Calculated properties

BAs (F-43m) with C on 3.12% of the B sites (1.1×10²¹ cm⁻³), periodic array of neutral dopants, at the undoped r2SCAN lattice, site symmetry -43m
functional: r2SCAN meta-GGA
remark: not checked against measurements
average distance from C to its nearest neighbors: 2.070 Å
distance of C from the ideal lattice position: 0.00 Å
average nearest-neighbor distance of the replaced atom in the undoped crystal: 2.072 Å